Calculated properties

vdW-DF-cx predicts that a ZrPd$_2$Ag(110) slab (P4/mmm) (9.7 Å thin film) (remark: doubtful: it includes the strain energy of another functional's geometry) has a surface energy of 1.69 J/m2.

SG4 gives a Sn$_{\mathrm{Al}}$ center in InAlS$_2$ (Ima2) (1 out of 8) a calculated widest gap near the Fermi level of 0.747 eV and a calculated gap between filled and empty levels of 0.000 eV.

SevenNet-l3i5 (machine-learned potential) gives a neutral H$_{\mathrm{i}}$ center in Al$_2$NP (Pmn2$_1$) (pure-element reservoirs, 32-atom supercell) a defect formation energy of 0.26 eV.

HISS predicts that a Cu$_{\mathrm{Pt}}$ center (site 3 of 4) in Ti$_2$Pt$_9$Pd (P4/mmm) (1 out of 18) has a density of states within about 0.4 eV of the Fermi level of 0.456 states/eV per atom.

HISS gives a CaMg$_5$As$_4$(11$\bar{2}$0) slab (P$\bar{3}$m1) (8.6 Å thin film) a calculated band gap of 1.80 eV.

M05-2X predicts that a neutral V$_{\mathrm{Se}}$ center (next to 1 In) in YInSe$_3$ (P3m1) (supercell size: 35 atoms) has a calculated widest gap near the Fermi level of 4.445 eV and a calculated gap between filled and empty levels of 4.445 eV.

GAM gives a neutral V$_{\mathrm{Ir}}$ center in IrB$_3$ (P$\bar{6}$m2) (supercell size: 72 atoms) a density of states within about 0.4 eV of the Fermi level of 0.388 states/eV per atom.

r2SCAN+rVV10 gives an As$_{\mathrm{S}}$ center (2-fold site) in stibnite antimony trisulfide (Pnma) (1 out of 24) a net spin moment of the cell of 1 μB and a largest spin moment on one atom of 0.460 μB.

r2SCAN-L gives Sb substituting for Si (4-fold site) in Ca2MgCu4Si3 (P-4m2) (1 in 12) a density of states within about 0.4 eV of the Fermi level of 0.390 states/eV per atom.

PBEsol gives an isolated sheet of InGa$_3$Se$_3$S an electron affinity of 4.07 eV.

r2SCAN+D3(BJ) gives a tetraberyllium boride(100) slab (P4/nmm) (5.0 Å thin film) a calculated band gap of 0.00 eV.

HSE06 predicts that a HfZrTa$_2$Si$_2$(100) slab (I4mm) (7.6 Å thin film) has a calculated band gap of 0.00 eV.